DFT results

## reactant complex of the gas-phase protolysis RhCp(CO)2 + HCOOH → Rh(HCOO)(CO)2 + CpH, singlet state
ωB97X-D3(BJ) results
H–C distance (bond formed in the reaction): 2.82 Å
Mayer bond order (MBO) of the H–C bond created during the reaction: 0.00

## zirconium nitride in Fm-3m, freestanding 0.92 nm (100) film, 4-atomic-layer film with current flowing along [001] at 300 K
RPBE on rescaled r²SCAN geometries results
remark: not checked against measurements
width-normalized ballistic conductance at ΔEF = -0.2 eV: 9.78 G₀/nm
width-normalized ballistic conductance at ΔEF = -0.1 eV: 10.7 G₀/nm
width-normalized ballistic conductance at ΔEF = +0.1 eV: 11.8 G₀/nm
width-normalized ballistic conductance at ΔEF = +0.2 eV: 12.7 G₀/nm

## amorphous InGaZnO4 with 6.9 OH per nm², reaction O-H* + O-WF5* → (O)2WF4* + HF (later ligand exchange; following O-H* + WF6 → O-WF5* + HF; the grafted W is bonded to one O and one OH of the surface), 1.16 nm² cell
transition-state theory on ωB97M-V//r²SCAN+rVV10 results
remark: r2SCAN+rVV10 missed its lab check on barriers; one patch of a glass that a learned potential made
log10(k/s⁻¹) at 100 °C: 0.8
log10(k/s⁻¹) at 200 °C: 3.4
log10(k/s⁻¹) at 300 °C: 5.1
log10(k/s⁻¹) at 400 °C: 6.3

## a-Ta2O5 (4.7 OH/nm²), reaction O-H* + Ru(tmm)(CO)3 → O-Ru(CO)3(tmm·H)* (Ru(tmm)(CO)3 = tricarbonyl(trimethylenemethane)ruthenium) at a full inhibitor layer of butanethiol (bound by BuSH + OH* → C4H9S* + H2O; 3.1 per nm²), less one molecule per cell,, at a gas pressure of 10 Pa, in a 1.27 nm² simulation cell
transition-state theory on r²SCAN+rVV10 results
remark: not checked against measurements; an unconfirmed saddle; one patch of a glass that a learned potential made; the slab has a lower form; with estimated vibrations
Arrhenius activation energy referenced to the adsorbed state at 250 °C: 0.84 eV
log10 of the prefactor of the reaction from the adsorbed state in s⁻¹ at 250 °C: 12.4
decadic logarithm of the rate coefficient in s⁻¹ for reaction out of the adsorbed state at 250 °C: 4.3
log10 of the reverse rate constant in s⁻¹ at 250 °C: 5.3
lg(rf / s⁻¹) per site, reverse reaction excluded, T = 250 °C: -0.8